Calculated properties

rev-vdW-DF2//r2SCAN+rVV10 gives the reaction (O)2Al(OiPr)* + H2O → (O)2Al(OH)* + iPrOH (co-reactant's ligand exchange; following O-H* + AlMe2(OiPr) → O-AlMe(OiPr)* + CH4 and then O-H* + O-AlMe(OiPr)* → (O)2Al(OiPr)* + CH4; the grafted Al is bonded to two O, one OH and one Si of the surface) on non-crystalline SiO2 bearing 4.1 surface OH groups per nm² (1.45 nm² cell) (remark: r2SCAN+rVV10 missed its lab check on barriers; one patch of a glass that a learned potential made) an activation barrier (from the adsorbed state) of 0.34 eV, a transition-state energy (relative to the separated reactants) of -0.85 eV, a reverse barrier (from the adsorbed products) of 0.60 eV and an overall barrier (largest rise from any state to a later one, desorption included) of 1.71 eV.
PBE0-D3(BJ)//ωB97X-D3(BJ) gives the gas-phase dissociative electron attachment e⁻ + ZrH(iPr)3 → Zr(iPr)3⁻ (rearranged) + H (remark: not checked against measurements) a thermochemical threshold energy at 0 K of 2.83 eV.
PBEsol on r2SCAN+rVV10 geometries predicts that an unsupported 6-cation-layer Hf0.5Zr0.5O2 (101) slab cleaved from the tetragonal P42/nmc phase (indexed on a 3.6 × 3.6 × 5.2 Å cell, Hf and Zr in alternate planes, with 2 H2O taken up on each face, doped with 1 Ge for Hf per 45 Å² cell, dopants in the middle layers) (remark: not checked against measurements; sensitive to the arrangement of H; its sign can depend on which middle layer the dopants took) has a change on doping in the vacuum-level step (face with the higher vacuum level before doping minus face with the lower vacuum level before doping) of -0.08 eV.
r2SCAN on r2SCAN+rVV10 geometries gives a slab model of the orthorhombic Pca21 Hf0.5Zr0.5O2 (010) surface (free-standing, 5 cation layers) (polar axis c, Hf and Zr in alternate planes, bare) (remark: not checked against measurements; it may have no barrier to the lower form; only metastable) a surface energy (mean of both faces) of 1.98 J/m², an energy relative to the bulk monoclinic (P21/c) phase of 710.2 meV per cation and a magnitude of the difference between its faces' vacuum levels of 0.17 eV.